Calculated properties

| Crystal | Symmetry | Case | expt. | Method | Remark | Result |
|---|---|---|---|---|---|---|
| TiV$_2$Ga$_4$ | I4/mmm | - | - | r²SCAN+SOC | - | volume 14.7 Å³ per atom |
| AgCu2AsSe4 | I-42m | - | - | PBEsol+U | - | density of states within about 0.2 eV of the Fermi level 0.060 states/eV per atom |
| Ca$_3$STe$_2$ | I4/mmm | - | - | PBEsol | - | formation energy -1.78 eV per atom |
| Ag$_3$Pt$_5$ | Amm2 | - | - | EAM (force field) | - | lowest optical phonon at the zone centre (negative if imaginary) 67.17 cm⁻¹ |
| Si$_2$CN$_4$ | Aea2 | +2.4% [100] uniaxial strain, lateral dimensions fixed | - | HISS | - | computed smallest direct gap 6.678 eV; energy relative to the unstrained cell 5.142 meV/atom; uniaxial stress, positive in tension 5.297 GPa |
| Sr5CaGa4As8 | C2 | - | - | PET-MAD-S 1.6 (machine-learned potential) | - | shear modulus (Hill average) 27.68 GPa; Young's modulus (Hill average) 69.47 GPa; highest zone-centre vibration of the computed cell 246.1 cm⁻¹; energy of mixing from Ca3Ga2As4 and Sr3Ga2As4 in the C2/c structure -7.540 meV/atom; Poisson's ratio (Hill average) 0.255; longitudinal speed of sound in a polycrystal 4.219 km/s |
| Hg5ZnS2Te4 | P3m1 | on the lattice of Cd5ZnS2Te4 | - | M11 | - | computed smallest direct gap 3.566 eV |
| rhombohedral bismuth iron oxide | R3c | (10$\bar{1}$0) in-plane biaxial strain of +2%, no out-of-plane cell relaxation | unstrained BiFeO3 (R3c): highest zone-centre phonon = 598.84 cm⁻¹ (E mode, highest Raman-active mode) | PET-OMat-S (machine-learned potential) | without LO-TO splitting | highest zone-center phonon frequency 596 cm⁻¹ |